Computed values

Task: estimate the MN12-SX result for Pb6 S2 Se1 Te3 [C2/m] ((001) biaxial strain, ε = +1.5%).
Answer: strong-absorption edge at α = 10 × 10⁴ cm⁻¹ 2.018 eV, R(589 nm) 49.44 %, extinction coefficient κ (λ = 589 nm) 0.705, 193 nm refractive index 0.815 and extinction coefficient κ (λ = 193 nm) 1.604

Task: estimate the HSE06+D3 result for rhombohedral sulfur [R-3] (-2.25% (11-20) biaxial strain, out-of-plane dimension fixed).
Answer: strong-absorption edge at α = 10 × 10⁴ cm⁻¹ 4.292 eV, R(589 nm) 14.66 %, 589 nm refractive index 2.241, extinction coefficient κ (λ = 589 nm) 0.000, 193 nm refractive index 2.043 and extinction coefficient κ (λ = 193 nm) 0.929
As measured, unstrained S (Fddd) has a refractive index of 2.038 (native sulphur).

Task: estimate the r²SCAN50 result for MoAsF6 [R-3].
Answer: strong-absorption edge at α = 10 × 10⁴ cm⁻¹ 8.008 eV, R(589 nm) 4.712 %, 589 nm refractive index 1.554, extinction coefficient κ (λ = 589 nm) 0.000, 193 nm refractive index 1.682 and extinction coefficient κ (λ = 193 nm) 0.000

Task: estimate the r²SCAN0 result for Ga1 O2 Sb1 Se1 [P4mm] ((001) biaxial strain, ε = +1.5%).
Answer: strong-absorption edge at α = 10 × 10⁴ cm⁻¹ 3.848 eV, R(589 nm) 20.90 %, 589 nm refractive index 2.684, extinction coefficient κ (λ = 589 nm) 0.000, 193 nm refractive index 2.503 and extinction coefficient κ (λ = 193 nm) 1.849

Task: estimate the PBEsol result for Cd2 S2 Se1 Te1 Zn2 [C2].
Answer: strong-absorption edge at α = 10 × 10⁴ cm⁻¹ 2.527 eV, R(589 nm) 25.53 %, 589 nm refractive index 3.023, extinction coefficient κ (λ = 589 nm) 0.230, 193 nm refractive index 2.022 and extinction coefficient κ (λ = 193 nm) 1.922

Task: estimate the MS-B86bl result for LiNbO3-type zinc metagermanate.
Answer: strong-absorption edge at α = 10 × 10⁴ cm⁻¹ 3.572 eV, R(589 nm) 14.77 %, 589 nm refractive index 2.248, extinction coefficient κ (λ = 589 nm) 0.015, 193 nm refractive index 2.278 and extinction coefficient κ (λ = 193 nm) 0.658

Task: estimate the HLE17 result for germane [I-43m].
Answer: strong-absorption edge at α = 10 × 10⁴ cm⁻¹ 7.933 eV, R(589 nm) 3.473 %, 589 nm refractive index 1.458, extinction coefficient κ (λ = 589 nm) 0.000, 193 nm refractive index 1.703 and extinction coefficient κ (λ = 193 nm) 0.000

Q: What does mTASK give for Mg8SnSi3O16 [Pm]?
A: The strong-absorption edge at α = 10 × 10⁴ cm⁻¹ is 5.864 eV, the R(589 nm) is 4.789 %, the 589 nm refractive index is 1.560, the extinction coefficient κ (λ = 589 nm) is 0.000, the 193 nm refractive index is 1.679 and the extinction coefficient κ (λ = 193 nm) is 0.311.

Q: What does HSE06 give for Al2 B6 N5 P3 [P3m1] (under uniaxial strain of -2% in the [1-100] direction)?
A: The strong-absorption edge at α = 10 × 10⁴ cm⁻¹ is 4.306 eV, the R(589 nm) is 19.68 %, the 589 nm refractive index is 2.595, the extinction coefficient κ (λ = 589 nm) is 0.015, the 193 nm refractive index is 3.234 and the extinction coefficient κ (λ = 193 nm) is 0.964.

Task: estimate the HSE06 result for TlVF8 [Amm2].
Answer: strong-absorption edge at α = 10 × 10⁴ cm⁻¹ 4.835 eV, R(589 nm) 6.653 %, 589 nm refractive index 1.695, extinction coefficient κ (λ = 589 nm) 0.000, 193 nm refractive index 1.827 and extinction coefficient κ (λ = 193 nm) 0.997

Q: What does HSE06+D3 give for TiSeS4 [P2/m] (-1.2% biaxial strain in the (100) plane)?
A: The strong-absorption edge at α = 10 × 10⁴ cm⁻¹ is 1.557 eV, the R(589 nm) is 50.71 %, the 589 nm refractive index is 4.023, the extinction coefficient κ (λ = 589 nm) is 2.723, the 193 nm refractive index is 1.416 and the extinction coefficient κ (λ = 193 nm) is 2.606.

Task: estimate the r2SCAN result for MgAl2O4 spinel [Fd-3m] (remark: doubtful: the k-mesh, or the interpolation on it, may be too coarse).
Answer: strong-absorption edge at α = 10 × 10⁴ cm⁻¹ 6.515 eV

Task: estimate the r2SCAN result for lead borophosphate [P3121].
Answer: strong-absorption edge at α = 10 × 10⁴ cm⁻¹ 5.513 eV, R(589 nm) 9.390 %, 589 nm refractive index 1.884, extinction coefficient κ (λ = 589 nm) 0.000, 193 nm refractive index 2.390 and extinction coefficient κ (λ = 193 nm) 0.511

Q: What does PBEsol give for Cu2SiSe3 [Cc] (+3% biaxial strain in the (100) plane)?
A: The strong-absorption edge at α = 10 × 10⁴ cm⁻¹ is 0.984 eV, the R(589 nm) is 33.50 %, the 589 nm refractive index is 3.301, the extinction coefficient κ (λ = 589 nm) is 1.165, the 193 nm refractive index is 2.092 and the extinction coefficient κ (λ = 193 nm) is 2.018.

Q: What does r2SCAN give for boron monoselenide [Fmm2]?
A: The strong-absorption edge at α = 10 × 10⁴ cm⁻¹ is 3.688 eV, the R(589 nm) is 22.00 %, the 589 nm refractive index is 2.767, the extinction coefficient κ (λ = 589 nm) is 0.000, the 193 nm refractive index is 2.506 and the extinction coefficient κ (λ = 193 nm) is 2.673.

Q: What does MVS give for silver hexachlororhenate [Fm-3m]?
A: The strong-absorption edge at α = 10 × 10⁴ cm⁻¹ is 3.248 eV, the R(589 nm) is 13.80 %, the 589 nm refractive index is 2.182, the extinction coefficient κ (λ = 589 nm) is 0.000, the 193 nm refractive index is 2.199 and the extinction coefficient κ (λ = 193 nm) is 0.926.

Task: estimate the M06-HF result for La2 Mg1 O6 Zr1 [R-3] ((0001) biaxial strain, ε = +1%).
Answer: strong-absorption edge at α = 10 × 10⁴ cm⁻¹ 13.35 eV, R(589 nm) 6.633 %, 589 nm refractive index 1.694, extinction coefficient κ (λ = 589 nm) 0.000, 193 nm refractive index 1.763 and extinction coefficient κ (λ = 193 nm) 0.000

Task: estimate the r2SCAN result for Cd1 Pb3 Se4 [Amm2] (under 4 GPa pressure).
Answer: strong-absorption edge at α = 10 × 10⁴ cm⁻¹ 1.701 eV, R(589 nm) 48.41 %, 193 nm refractive index 1.160 and extinction coefficient κ (λ = 193 nm) 1.978

Q: What does PBEsol give for Ca1 F6 Ni1 [R-3]?
A: The strong-absorption edge at α = 10 × 10⁴ cm⁻¹ is 2.595 eV, the extinction coefficient κ (λ = 589 nm) is 0.153, the 193 nm refractive index is 0.679 and the extinction coefficient κ (λ = 193 nm) is 0.016.

Q: What does LDA give for α-tin selenide?
A: The strong-absorption edge at α = 10 × 10⁴ cm⁻¹ is 1.321 eV, the R(589 nm) is 51.75 %, the 589 nm refractive index is 4.845, the extinction coefficient κ (λ = 589 nm) is 2.449, the 193 nm refractive index is 0.863 and the extinction coefficient κ (λ = 193 nm) is 2.001.
Experiment gives it a refractive index of 3.595 (extrapolated to infinite wavelength).

Q: What does HSE12s give for rhombohedral lanthanum aluminate?
A: The strong-absorption edge at α = 10 × 10⁴ cm⁻¹ is 6.469 eV, the R(589 nm) is 11.35 %, the 589 nm refractive index is 2.016, the extinction coefficient κ (λ = 589 nm) is 0.000, the 193 nm refractive index is 2.677 and the extinction coefficient κ (λ = 193 nm) is 0.104.
Experimentally, it has a refractive index of 2 (single crystal, at 611 nm).

Q: What does PBEsol give for Bi1 Li2 O6 Ta1 [R3] (sheared by +3% between the [0001] and [11-20] axes)?
A: The strong-absorption edge at α = 10 × 10⁴ cm⁻¹ is 2.201 eV, the R(589 nm) is 28.42 %, the 589 nm refractive index is 3.255, the extinction coefficient κ (λ = 589 nm) is 0.292, the 193 nm refractive index is 1.688 and the extinction coefficient κ (λ = 193 nm) is 1.213.

Task: estimate the DD-r²SCANH result for mercury(II) cyanamide [P21/c] (-1.5% (001) biaxial strain, out-of-plane dimension fixed).
Answer: strong-absorption edge at α = 10 × 10⁴ cm⁻¹ 4.451 eV, R(589 nm) 13.32 %, 589 nm refractive index 2.150, extinction coefficient κ (λ = 589 nm) 0.000, 193 nm refractive index 2.003 and extinction coefficient κ (λ = 193 nm) 1.108

Q: What does LAK give for calcium hydride fluoride [Pmmn]?
A: The strong-absorption edge at α = 10 × 10⁴ cm⁻¹ is 4.888 eV, the R(589 nm) is 6.808 %, the 589 nm refractive index is 1.706, the extinction coefficient κ (λ = 589 nm) is 0.000, the 193 nm refractive index is 1.929 and the extinction coefficient κ (λ = 193 nm) is 0.699.